Calculated properties

With r2SCAN+rVV10, we obtain for a gain peak (mostly the antisymmetric C-H stretch of CH3 bonded to Si) in the infrared difference spectrum (after less before, reacting groups only, field normal to the surface, 20 cm-1 line width) of the step O-H* + SiMe3(NMe2) → O-SiMe3* + HNMe2 on amorphous Al2O3 with 7.2 OH per nm² (1.1 nm² cell) (remark: not checked against measurements; one small patch, and a learned potential made the glass; the product may have lower forms) an IR intensity gain per cell, expressed as a single line of equal peak height of 25 km/mol.